We ran r2SCAN on a Ga atom (bonded to 4 O at 1.83 to 1.86 Å) (the highest in coupling of 3 such) in amorphous phase of In-Ga-Zn-O with 2:3:1 cation stoichiometry (sample 7, generated by quenching, no defect introduced) (remark: such values missed their lab check; a learned potential made the glass; the sign means little, as η is near 1) and found that its nuclear quadrupole coupling constant C_Q of ⁷¹Ga is 15.4 MHz and its EFG asymmetry parameter η is 0.96.
We ran r2SCAN on Ir diffusing by the vacancy mechanism in titanium nitride (space group Fm-3m, #225) (replacing titanium, with a titanium-site vacancy as its partner) (remark: not checked against measurements) and found that its Eb(solute–vacancy), with Eb > 0 for attraction is 0.40 eV.
We ran rev-vdW-DF2 on an ordered monolayer of the carboxylic acid C19H38O2 (R-COOH → RCOO* + ½ H2, R = octadecyl) on clean Pd(111) (molecular coverage 4.36 nm⁻², 2 per periodic cell) (remark: this kind of calculation missed its lab check; r2SCAN+rVV10's magnetism here may be an artefact; such changes were mostly too negative) and found that its change in work function after coating (Δφ) is -1.21 eV.
When the recoil ejection of NH from the surface of GaN(10-10) terminated by one OH per surface Ga atom and one H per surface N atom (recoil: 8.318 eV to whole NH, direction: outward normal, N-Ga bonds to surface: 3, depth of group's N below highest atom: 2.22 Å, cell: 0.99 nm², temperature: 0 K, one trajectory) is calculated with r2SCAN molecular dynamics, the outward z-displacement of NH at time 108.05 fs is 3.51 Å, the outward z-displacement of NH at time 131.03 fs is 4.02 Å, the outward z-displacement of NH at time 149.52 fs is 4.50 Å, the outward z-displacement of NH at time 168.84 fs is 5.01 Å and the outward z-displacement of NH at time 187.89 fs is 5.50 Å.
We ran transition-state theory on HSE06-D3(BJ)//r2SCAN+rVV10 on the etch step *HfCl + HCl(g) → *HfCl-Cl + H (on 1 O), where Cl is shared with Hf (HCl splitting its H-Cl bond; once the site has reacted with 1 HCl) on adsorbate-free m-HfO2(001) (1.06 nm² slab cell) (remark: not checked against measurements; the surface is metastable, as it has a lower form) and found that its log10 r (r in s⁻¹ per free site) from the gas phase at 1 Torr, 250 °C is 4.4, its log10 r (r in s⁻¹ per free site) from the gas phase at 1 Torr, 600 °C is 3.7, its log10 of the rate coefficient in s⁻¹ for crossing the activation barrier from the adsorbed state, 25 °C is 11.1, its log10 of the rate coefficient in s⁻¹ for crossing the activation barrier from the adsorbed state, 250 °C is 11.4 and its log10 of the rate coefficient in s⁻¹ for crossing the activation barrier from the adsorbed state, 600 °C is 11.5.
When aniline adsorbed on bare α-Al2O3(1-102) (coverage 0.82 per nm², intact) is calculated with r2SCAN+rVV10, the shortest adsorbate–surface N–Al distance is 2.06 Å, the d_min(H···O) for N-H···O hydrogen bonds donated by the adsorbate is 1.95 Å, the largest Δd(C-N) on adsorption is 0.047 Å and the largest Δd(N-H) on adsorption is 0.026 Å.
When a C dangling bond (backed by three Si) with added F (charge 0; 0.2 Å into the 4H-SiC from the interface at the C face (000-1) of 4H-SiC; nearest its centre are C at 0.7 Å, F at 0.7 Å and Si at 2.1 Å) in a stack of 4H-SiC slab with SiO2-covered polar surfaces is calculated with PBEsol on HSE06 geometries (remark: atoms' shifts narrowly missed their lab check; one small model of the interface), the defect-induced O 1s BE shift in the initial-state approximation (one atom, 3.1 Å from the defect center) is -0.05 eV, the defect-induced Si 2p BE shift in the initial-state approximation (one atom, 3.1 Å from the defect center) is -0.08 eV, the initial-state Si 2p core-level shift (CLS) in binding energy due to the defect for a single atom at 3.2 Å from its centre (lower in value of 2 inequivalent sites there) is -0.09 eV, the initial-state Si 2p core-electron binding energy shift (ΔCEBE) induced by the defect on one atom lying 3.2 Å from its centre, the higher in value of 2 classes at that radius is -0.02 eV, the defect-induced O 1s BE shift in the initial-state approximation (one atom, 3.3 Å from the defect center) is -0.17 eV and the defect-induced O 1s BE shift in the initial-state approximation (one atom, 3.5 Å from the defect center) is -0.12 eV.
When the polar orthorhombic Pca2_1 phase of ZrO2 with 12.5% of its cations replaced by Al clustered on neighbouring sites and 3.12% of its O sites vacant for charge compensation (polarization flipped uniformly in a stress-free Zr28Al4O62 cell, Pbcm route with oxygen moving to the other side of the cation planes) is calculated with PBEsol (remark: the same calculation in r2SCAN+rVV10 missed its lab check; real films switch at far lower fields), the intrinsic coercive field from max. dE/dP along the path, forward switching is 14.2 MV/cm and the intrinsic Ec from the steepest slope of the path (backward) is 11.4 MV/cm.